Calculated properties

When a neutral missing O atom in dicobalt diphosphate (Co$_2$P$_2$O$_7$) in P2$_1$/c is calculated with r2SCAN+U, the total magnetic moment difference (cell with one vacancy minus perfect cell) is 0.00 μ_B.
We ran r2SCAN+rVV10 on the barium zinc germanide Ba$_2$Zn$_5$Ge$_3$ in P4mm and found that its heat of formation is -0.42 eV/atom.
We ran r2SCAN on the (100) surface of Ti2AuAl in I4/mmm and found that its WF is 3.92 eV.
We ran r2SCAN on interstitial P in Hf5Si3N in P63/mcm (remark: with one N atom pushed out of its site, with the framework broken) and found that its binding energy of a single interstitial P atom is -1.96 eV.
We ran r2SCAN on TiAu2 in I4/mmm and found that its mean E$_{vac}$ for a set of vacancies is 1.22 eV.
We ran PBEsol on the W-Re compound W$_3$Re in Fm$\bar{3}$m and found that its modulus of rigidity is 160 GPa and its elastic modulus is 415 GPa.
When the protactinium boride PaB$_4$ in P4/mbm (no spin) is calculated with r2SCAN+rVV10, the atomic volume is 10.1 A^3/atom.
When the hafnium nitride Hf$_4$N in C2/m is calculated with r2SCAN, the B$_0$ is 147 GPa.
When the titanium tin carbide Ti$_3$SnC in Pm$\bar{3}$m is calculated with r2SCAN, the crystal density is 6.00 g/cm^3, the ΔE vs. competing phases is 63 meV atom⁻¹, the cohesive energy E$_c$ is 5.63 eV/atom and the N(E$_F$) is 0.73 per eV per atom.
When a (001)-oriented surface of Ti-Zn-Al compound Ti$_2$ZnAl in P4/mmm is calculated with PBEsol, the E$_{surf}$ is 2.03 J/m².
We ran r2SCAN on the (010) surface of BaAg4Ga2 in Cmmm and found that its WF is 1.94 eV.
When the calcium niobium vanadium fluoride Ca$_7$Nb$_8$VF$_{48}$ in P$\bar{1}$ is calculated with r2SCAN, the modulus of rigidity is 12 GPa and the elastic modulus is 22 GPa.
When the silver mercury gallium sulfide AgHg$_2$GaS$_4$ in Pmn2$_1$ is calculated with r2SCAN+rVV10, the atomic volume is 23.4 A^3/atom.
When the scandium bismuth selenide Sc$_4$Bi$_3$Se in R$\bar{3}$m is calculated with r2SCAN, the surface energy weighted by Wulff facet area fractions is 0.49 J/m², the Wulff area fraction of the main facet family is 97 %, the flatness of the crystal's equilibrium form is 1, the crystal elongation from the Wulff construction is 1, the equilibrium morphology sphericity is 0.81 and the E$_{form}$ (5 nm NP) is -0.943 eV/atom.
We ran HSE06 on Ga7AlP8 in F-43m and found that its heat of formation is -0.55 eV/atom.
We ran r2SCAN on ordered AgGaSe$_{1.5}$S$_{0.5}$ in C2 and found that its B$_0$ is 52 GPa.
When the (111) surface of CeNiB4 in I4/mmm is calculated with r2SCAN (remark: on (111), with the saddle 0.50 eV below the gas), the E$_a$(H$_2$S(g) dissociative adsorption, r2SCAN) is 0.00 eV.
We ran r2SCAN on the (131) surface of Ba5ScO6 in C2/m and found that its E$_{surf}$ is 0.35 J/m².
We ran r2SCAN on a (10$\bar{1}$1)-oriented surface of Ag-In compound Ag$_7$In$_6$ in R$\bar{3}$m and found that its E$_{surf}$ is 0.53 J/m².
We ran r2SCAN+rVV10 on InSn4Te5 in R-3m and found that its crystal density is 6.54 g/cm^3, its ΔE vs. competing phases is 17 meV atom⁻¹, its cohesive energy E$_c$ is 3.20 eV/atom and its N(E$_F$) is 0.31 per eV per atom.
We ran HSE06+D3 on ordered InTe$_{0.5}$Se$_{0.5}$ in P$\bar{6}$m2 and found that its atomic volume is 30.8 A^3/atom.
When a (101)-oriented surface of thallium niobium oxide Tl$_4$Nb$_4$O$_{13}$ in Pmma is calculated with r2SCAN+rVV10 (remark: may be polar), the E$_{surf}$ is 1.01 J/m².
We ran HSE06 on ordered Mg$_{0.875}$Zn$_{0.125}$AlON in P1 and found that its crystal density is 3.24 g/cm^3 and its ΔE vs. competing phases is 69 meV atom⁻¹.
We ran r2SCAN+rVV10 on Hg2GeSe4 in I-4 and found that its magnetic moment is 0.00 μ_B/atom.